DFT results

Task: estimate the r²SCAN result for lanthanum platinum silicide (La3Pt2Si3) (space group Cmcm, No. 63).
Answer: modulus of rigidity (G) 43.5 GPa, Young modulus 112 GPa, Poisson coefficient 0.29, ρ 7.92 g/cm³, modulus of hydrostatic compression 88.2 GPa and A^U 0.07

Task: estimate the r²SCAN result for the Ti-Co-Ni compound Ti4Co3Ni (space group R-3m, No. 166).
Answer: modulus of rigidity (G) 75.1 GPa, Young modulus 195 GPa, Poisson coefficient 0.30, ρ 6.62 g/cm³, modulus of hydrostatic compression 159 GPa and A^U 0.18

Q: What does r²SCAN give for the Ti-Bi compound TiBi2 (space group Fddd, No. 70)?
A: The modulus of rigidity (G) is 38.8 GPa, the Young modulus is 99.9 GPa, the Poisson coefficient is 0.29, the ρ is 10.6 g/cm³, the modulus of hydrostatic compression is 78.2 GPa and the A^U is 0.28.

Q: What does r²SCAN give for the Sr-Ca-Au-In compound SrCaAu2In4 (space group Amm2, No. 38)?
A: The modulus of rigidity (G) is 31.7 GPa, the Young modulus is 80.5 GPa, the Poisson coefficient is 0.27, the ρ is 8.29 g/cm³, the modulus of hydrostatic compression is 57.8 GPa and the A^U is 0.55.

Q: What does r2SCAN+rVV10 give for cesium lutetium sulfide (CsLuS2) (space group R-3m, No. 166)?
A: The modulus of rigidity (G) is 31.4 GPa, the Young modulus is 78.0 GPa, the Poisson coefficient is 0.24, the ρ is 5.66 g/cm³, the modulus of hydrostatic compression is 49.9 GPa and the A^U is 0.61.

Q: What does r2SCAN+U give for molybdenum oxide (Mo2O3) (space group R-3c, No. 167)?
A: The modulus of rigidity (G) is 59.2 GPa, the Young modulus is 161 GPa, the Poisson coefficient is 0.36, the ρ is 6.62 g/cm³, the modulus of hydrostatic compression is 195 GPa and the A^U is 2.4.

Q: What does r2SCAN+U give for CoSrAs2O7 (space group P2_1/c, No. 14)?
A: The modulus of rigidity (G) is 33.9 GPa, the Young modulus is 85.8 GPa, the Poisson coefficient is 0.27, the ρ is 4.46 g/cm³, the modulus of hydrostatic compression is 60.1 GPa and the A^U is 0.39.

Task: estimate the r²SCAN result for potassium protactinium fluoride (K3PaF8) (space group I4/mmm, No. 139).
Answer: modulus of rigidity (G) 19.0 GPa, Young modulus 48.8 GPa, Poisson coefficient 0.28, ρ 4.03 g/cm³, modulus of hydrostatic compression 37.0 GPa and A^U 0.07

Task: estimate the r2SCAN+U result for NiSnTeO6 (space group P-31c).
Answer: modulus of rigidity (G) 69.8 GPa, Young modulus 181 GPa, Poisson coefficient 0.29, ρ 6.45 g/cm³, modulus of hydrostatic compression 136 GPa and A^U 0.51

Task: estimate the r²SCAN result for CaGe (space group Cmcm).
Answer: modulus of rigidity (G) 37.7 GPa, Young modulus 91.0 GPa, Poisson coefficient 0.21, ρ 3.80 g/cm³, modulus of hydrostatic compression 51.6 GPa and A^U 0.12

Q: What does r²SCAN give for yttrium ruthenium rhodium germanide (YRuRhGe2) (space group I-4m2, No. 119)?
A: The modulus of rigidity (G) is 76.3 GPa, the Young modulus is 195 GPa, the Poisson coefficient is 0.28, the ρ is 8.31 g/cm³, the modulus of hydrostatic compression is 147 GPa and the A^U is 0.14.

Task: estimate the r²SCAN result for lanthanum yttrium vanadium oxide (LaY3V4O16) (space group C222, No. 21).
Answer: modulus of rigidity (G) 47.6 GPa, Young modulus 128 GPa, Poisson coefficient 0.34, ρ 4.35 g/cm³, modulus of hydrostatic compression 130 GPa and A^U 3.0

Q: What does r2SCAN+U give for Sr2VF7 (space group P21/c)?
A: The modulus of rigidity (G) is 39.2 GPa, the Young modulus is 101 GPa, the Poisson coefficient is 0.29, the ρ is 4.51 g/cm³, the modulus of hydrostatic compression is 80.4 GPa and the A^U is 0.21.

Q: What does r²SCAN give for ZnK2P4O12 (space group Cc, No. 9)?
A: The modulus of rigidity (G) is 24.9 GPa, the Young modulus is 62.2 GPa, the Poisson coefficient is 0.25, the ρ is 2.94 g/cm³, the modulus of hydrostatic compression is 39.4 GPa and the A^U is 0.45.

Task: estimate the r²SCAN result for CdBa2B6O12 (space group R-3, No. 148).
Answer: modulus of rigidity (G) 26.4 GPa, Young modulus 69.4 GPa, Poisson coefficient 0.32, ρ 4.18 g/cm³, modulus of hydrostatic compression 54.7 GPa and A^U 4.1

Q: What does r²SCAN give for the Nb-Rh-Al compound Nb2RhAl3 (space group P6_3/mmc, No. 194)?
A: The modulus of rigidity (G) is 101 GPa, the Young modulus is 254 GPa, the Poisson coefficient is 0.26, the ρ is 6.64 g/cm³, the modulus of hydrostatic compression is 175 GPa and the A^U is 0.07.

Task: estimate the r2SCAN+rVV10 result for barium lanthanum silver antimonide (BaLaAg2Sb2) (space group P-3m1, No. 164).
Answer: modulus of rigidity (G) 29.9 GPa, Young modulus 76.3 GPa, Poisson coefficient 0.28, ρ 7.04 g/cm³, modulus of hydrostatic compression 53.7 GPa and A^U 0.67

Task: estimate the r2SCAN+rVV10 result for C10H10N8Ni (space group P-1).
Answer: modulus of rigidity (G) 4.8 GPa, Young modulus 12.8 GPa, Poisson coefficient 0.33, ρ 1.68 g/cm³, modulus of hydrostatic compression 11.5 GPa and A^U 3.6

Task: estimate the r²SCAN result for Ta3Mo2Fe (space group P4/mmm).
Answer: modulus of rigidity (G) 82.6 GPa, Young modulus 221 GPa, Poisson coefficient 0.34, ρ 13.7 g/cm³, modulus of hydrostatic compression 225 GPa and A^U 0.45

Q: What does r2SCAN+rVV10 give for silver tin telluride (Ag2SnTe3) (space group Cc, No. 9)?
A: The modulus of rigidity (G) is 12.1 GPa, the Young modulus is 33.0 GPa, the Poisson coefficient is 0.36, the ρ is 6.05 g/cm³, the modulus of hydrostatic compression is 39.3 GPa and the A^U is 1.2.

Q: What does r²SCAN give for the Ba-Sr-Au compound Ba3Sr4Au4 (space group Immm, No. 71)?
A: The modulus of rigidity (G) is 8.6 GPa, the Young modulus is 23.3 GPa, the Poisson coefficient is 0.35, the ρ is 6.39 g/cm³, the modulus of hydrostatic compression is 26.3 GPa and the A^U is 0.41.

Q: What does r²SCAN give for Bi3(Se2O5)(SeO3)3F (space group P21)?
A: The modulus of rigidity (G) is 19.9 GPa, the Young modulus is 49.1 GPa, the Poisson coefficient is 0.23, the ρ is 5.59 g/cm³, the modulus of hydrostatic compression is 30.1 GPa and the A^U is 0.27.

Task: estimate the r2SCAN+U result for Sr4Mn2O7 (space group P21/c).
Answer: modulus of rigidity (G) 63.9 GPa, Young modulus 160 GPa, Poisson coefficient 0.25, ρ 5.16 g/cm³, modulus of hydrostatic compression 105 GPa and A^U 0.11

Q: What does r²SCAN give for copper zirconium titanium oxide (CuZrTiO5) (space group P2_12_12_1, No. 19)?
A: The modulus of rigidity (G) is 66.2 GPa, the Young modulus is 174 GPa, the Poisson coefficient is 0.31, the ρ is 5.30 g/cm³, the modulus of hydrostatic compression is 154 GPa and the A^U is 0.50.

Task: estimate the r²SCAN result for the Yb-Zn-Sn compound YbZnSn (space group P6_3mc, No. 186).
Answer: modulus of rigidity (G) 42.8 GPa, Young modulus 103 GPa, Poisson coefficient 0.21, ρ 8.69 g/cm³, modulus of hydrostatic compression 57.4 GPa and A^U 0.35

Q: What does r²SCAN give for Y4RhAg3 (space group P4/mmm)?
A: The modulus of rigidity (G) is 28.9 GPa, the Young modulus is 77.5 GPa, the Poisson coefficient is 0.34, the ρ is 7.12 g/cm³, the modulus of hydrostatic compression is 80.6 GPa and the A^U is 0.03.

Q: What does r2SCAN+rVV10 give for C13H12ClNO2 (space group P-1, No. 2)?
A: The modulus of rigidity (G) is 5.6 GPa, the Young modulus is 14.4 GPa, the Poisson coefficient is 0.29, the ρ is 1.51 g/cm³, the modulus of hydrostatic compression is 10.9 GPa and the A^U is 1.4.

Q: What does r²SCAN give for La2YTaO7 (space group Cmcm)?
A: The modulus of rigidity (G) is 76.2 GPa, the Young modulus is 196 GPa, the Poisson coefficient is 0.28, the ρ is 6.82 g/cm³, the modulus of hydrostatic compression is 146 GPa and the A^U is 0.28.

Task: estimate the r²SCAN result for the Mo-Cr compound MoCr2 (space group Fd-3m, No. 227).
Answer: modulus of rigidity (G) 60.1 GPa, Young modulus 168 GPa, Poisson coefficient 0.40, ρ 8.57 g/cm³, modulus of hydrostatic compression 273 GPa and A^U 4.3

Q: What does r2SCAN+rVV10 give for K2Sb2Se3S (space group P1, No. 1)?
A: The modulus of rigidity (G) is 8.1 GPa, the Young modulus is 21.4 GPa, the Poisson coefficient is 0.31, the ρ is 3.91 g/cm³, the modulus of hydrostatic compression is 17.7 GPa and the A^U is 6.3.

Task: estimate the r²SCAN result for the Nb-Au compound Nb3Au2 (space group I4/mmm, No. 139).
Answer: modulus of rigidity (G) 60.9 GPa, Young modulus 165 GPa, Poisson coefficient 0.35, ρ 12.6 g/cm³, modulus of hydrostatic compression 187 GPa and A^U 0.28

Q: What does r²SCAN give for hafnium indium boride (Hf3InB) (space group Pm-3m, No. 221)?
A: The modulus of rigidity (G) is 95.2 GPa, the Young modulus is 230 GPa, the Poisson coefficient is 0.21, the ρ is 11.4 g/cm³, the modulus of hydrostatic compression is 132 GPa and the A^U is 0.24.